r2SCAN predicts that the (130) surface of orthorhombic Ti₃SiC [#63] (remark: on (130), with the saddle 0.40 eV below the gas) has a r2SCAN activation energy for H₂ dissociation from the gas phase of 0 eV.